DFT results

## AuCuSn₂ (P3̄m1), -1.5% (101̄0) biaxial strain
PET-MAD-S 1.6 (machine-learned potential) results
total energy per atom referenced to zero strain: 3.323 meV atom⁻¹
mean in-plane stress σ∥ (positive = tensile): -1.740 GPa

## silver tantalate (AgTaO₃) (Pm3̄m), +1.5% (001) biaxial strain
GW (G0W0@PBE) results
calculated lowest direct bandgap: 3.548 eV

## Ti₂IrPtSi₄ (Pm), +0.5% uniaxial strain parallel to [010]
PET-MAD-S 1.6 (machine-learned potential) results
total energy per atom referenced to zero strain: 0.144 meV atom⁻¹
tension-positive uniaxial stress: 0.628 GPa

## In₃PAsSb (P3m1)
SevenNet-l3i5 (machine-learned potential) results
lowest ω_opt(Γ) (< 0 if imaginary): 33.70 cm-1

## Ti₅SiN₈ (F4̄3m)
PBE results
electron band mass: 0.26 m_0

## Ca₃CrNiO₆ (C2/c)
PBE+U results
E_f: -2.55 eV per atom

## In2GaAl2Sb5 (Cm), -1.5% biaxial strain in the (001) plane
rSCAN results
electron band mass: 0.05 m_0

## Mg7Hf (Fm-3m)
MACE-MPA-0 (machine-learned potential) results
Hill-averaged shear modulus GH: 20.30 GPa
VRH Young's modulus: 52.59 GPa
single-crystal elastic constant C11: 53.70 GPa
single-crystal elastic constant C12: 37.30 GPa
single-crystal elastic constant C44: 36.64 GPa
isotropic Poisson ratio (VRH): 0.295

## Au₂CuSn₃ (P6₃/mmc), -2.25% (0001) biaxial strain
r²SCAN results
lattice parameter a: 4.193 angstrom
c-axis length: 16.46 angstrom
density ρ: 10.78 g/cm³
nearest-neighbor distance averaged over all atoms: 2.700 angstrom
shortest Cu–neighbor distance in the first coordination shell: 2.655 angstrom
longest Cu–X distance (X = first-shell neighbor): 2.704 angstrom

## Mg₃ZnO₄ (C2/c)
PBE results
V/N: 9.7 Å3/atom

## Li₄CuAsF₃ (P6/mmm), pressure: 1.5 GPa
WC results
V/N: 12.0 Å3/atom

## cristobalite-type boron arsenate (I4̄), +1% (110) biaxial strain
HSE06@PBE results
calculated lowest direct bandgap: 6.894 eV